Simulation summary

r2SCAN+D3(BJ) predicts that beta-PbO in Pbcm (-0.8% uniaxial strain along [001]) has a strain energy per atom of 0.370 meV/atom and an axial stress under uniaxial loading (tensile positive) of -0.708 GPa.
rev-vdW-DF2 predicts that rhombohedral graphite (C) in R-3m (-0.5% strain applied along the [11-20] axis) has a strain energy per atom of 0.731 meV/atom and an axial stress under uniaxial loading (tensile positive) of -5.167 GPa.
r²SCAN predicts that Pd8Sn3 in C2/m (+1.5% uniaxial strain along [100]) has a strain energy per atom of 0.679 meV/atom and an axial stress under uniaxial loading (tensile positive) of 1.037 GPa.
r²SCAN predicts that an atomically thin sheet of Sn2TiSe6 (biaxial in-plane strain ε = +4%) has a strain energy per atom of 29.87 meV/atom and a mean in-plane 2D stress (positive = tensile) of 2.713 N/m.
r2SCAN+D3(BJ) predicts that C18H12Br4 in P-1 ((001) plane strained biaxially by +2.4%) has a strain energy per atom of 0.712 meV/atom and a mean biaxial stress (tension positive) of 0.339 GPa.
SevenNet-l3i5 (machine-learned potential) predicts that alpha′-InAg3 in Pm-3m (+2.4% strain applied along the [110] axis) has a strain energy per atom of 0.686 meV/atom and an axial stress under uniaxial loading (tensile positive) of 0.462 GPa.
r2SCAN+rVV10 predicts that C5H13N3O3 in P-1 (+2% biaxial strain in the (001) plane, other dimensions held) has a strain energy per atom of 1.109 meV/atom and a mean biaxial stress (tension positive) of 1.008 GPa.
PET-OMat-S (machine-learned potential) predicts that Al5In2As4Sb3 in R3m (-0.75% strain applied along the [0001] axis) has a strain energy per atom of 0.476 meV/atom and an axial stress under uniaxial loading (tensile positive) of -0.708 GPa.